Calculated properties

formula; case; functional; remark; conduction band minimum below the vacuum level [eV]
In6TeS2Se3; sheet; DFT-LDA; -; 4.72
ordered In0.5Ga0.5Se; sheet; PBE+D3(BJ); -; 3.81
platinum diselenide; sheet, uniaxial strain ε_yy = -1.2%, y in-plane and ⊥ shortest lattice vector; HSE; doubtful: the k-points may have missed a band edge, or a crossing of bands; 4.16
WSeTe; sheet, +1.5% uniaxial strain along the shortest lattice vector; DFT-LDA; doubtful; 4.11
CdPSe3; sheet; r²SCAN; doubtful; 4.09
tungsten diselenide; sheet, under an in-plane biaxial strain of +4%; GGA-PBE; -; 4.11
GeBi2STe3; sheet, +4.5% uniaxial strain in its plane, at right angles to a shortest lattice vector; HSE; doubtful: the step to a band edge, which was taken from another method's bands, may not hold here; 5.34
tin(IV) selenide; sheet; LAK; -; 5.11
HfSSe; sheet; r²SCAN; -; 4.95
In6Se5S; sheet, under an in-plane biaxial strain of +2.4%; HSE06@PBE; doubtful; 4.40
Be2SnSe6O; sheet; PBE+D3; -; 4.52
boron arsenide; sheet; GGA-PBE; -; 4.20
Ga6Te3Se2S; sheet, under an in-plane biaxial strain of +3%; GGA-PBE; doubtful; 4.42
molybdenum disulphide; sheet, keeping the MoSe2 lattice; HSE; -; 4.66
GeBi2Te4; sheet, +3% biaxial strain in its plane; HSE; doubtful; 5.43
BiAsN2F2; sheet; PBE+D3(BJ); -; 3.55
vanadium disulfide; sheet; r²SCAN; -; 5.67
Bi2Se2Te; sheet, under an in-plane biaxial strain of +0.8%; RPBE+D3; -; 4.80
GaS; sheet, on the lattice of GaSe; HSE; -; 3.96
gallium(II) telluride; sheet, uniaxial strain ε_yy = +6%, y in-plane and ⊥ shortest lattice vector; PW91; -; 4.29
nickel(II) chloride; sheet; GGA-PBE; -; 5.44
ordered W0.5Mo0.5S2; sheet, -2% uniaxial strain along the shortest lattice vector; LAK; -; 3.96
antimony(III) telluride; sheet; GGA-PBEsol; -; 4.29
W2S3Se; sheet, +4% uniaxial strain along a shortest lattice vector, other dimensions held; DFT-LDA; doubtful; 4.04
Sb2SeTe2; sheet, +1.5% uniaxial strain along the shortest lattice vector; WC; doubtful; 4.37
SnSSe; sheet, -1.2% uniaxial strain along the shortest lattice vector; PBEsol+SOC; doubtful; 5.44
ReWNbS6; sheet; HSE06@PBE; doubtful: the step to a band edge, which was taken from another method's bands, may not hold here; 4.10
ZrSnSe4; sheet, +6% biaxial strain in its plane; r²SCAN; -; 6.24
molybdenum diselenide; sheet; GGA-PBE; -; 3.86
ZrPtSe2Te2; sheet, +3% biaxial strain in its plane; GGA-PBEsol; doubtful; 4.57
ordered GeS1.5Se0.5; sheet; GGA-PBE; doubtful; 5.69
ordered W0.5Mo0.5Se2; sheet; GGA-PBE; -; 3.75